{"formula": "monoclinic C₆H₉N₃S₂", "sg": "P2₁", "xc": "rVV10", "remark": "without LO-TO splitting", "maximum zone-center phonon frequency (no LO-TO splitting) [1/cm]": 3178}